Calculated properties

Compound, Space group, Case, Theory, Remark, Result
NaHg2AlS4, I-42m, -, DFT (PBEsol), -, formation energy -0.68 eV/atom
W4BC, P2/c, -, PET-MAD-S 1.6 (machine-learned potential), -, formation energy -0.08 eV/atom
Fe3Sn2Ge, P6/mmm, ↑↑ spin arrangement, DFT (PBEsol), doubtful, net spin moment 0.76 Bohr magnetons per atom
CdNb2O6, C2/m, -, HSE06 hybrid DFT, -, calculated bandgap energy 4.83 eV